DFT results

[r2SCAN+rVV10, for the best-conducting or the mean polarisation] rhombohedral NaSc4Se5 in R3m: lowest plasmon energy ħω_p (highest-conductivity or averaged polarization) = 1.83 eV
[r2SCAN, for the best-conducting or the mean polarisation] Zr3NiO in Cmcm: lowest plasmon energy ħω_p (highest-conductivity or averaged polarization) = 15.37 eV
[r2SCAN+rVV10, for the best-conducting or the mean polarisation] monoclinic ordered Ga0.875Al0.125 in Pm, wavelength: 633, thickness: 10: lowest plasmon energy ħω_p (highest-conductivity or averaged polarization) = 14.40 eV
[r2SCAN+rVV10, for the best-conducting or the mean polarisation] trigonal HfTiNCl2 in P3m1: lowest plasmon energy ħω_p (highest-conductivity or averaged polarization) = 2.74 eV
[r2SCAN, for the best-conducting or the mean polarisation] Cu3Au-type Pd3Sn: lowest plasmon energy ħω_p (highest-conductivity or averaged polarization) = 21.37 eV
[r2SCAN+rVV10, for the best-conducting or the mean polarisation] BaYTe2 in R-3m: lowest plasmon energy ħω_p (highest-conductivity or averaged polarization) = 1.56 eV
[PBE, for the best-conducting or the mean polarisation] PtZnGa in F-43m, wavelength: 532, thickness: 10: lowest plasmon energy ħω_p (highest-conductivity or averaged polarization) = 14.04 eV
[r2SCAN+rVV10, for the best-conducting or the mean polarisation] cubic Li2HgBi in Fm-3m (remark: above a zero of ε1 at 1.29 eV that is too damped to count): lowest plasmon energy ħω_p (highest-conductivity or averaged polarization) = 10.81 eV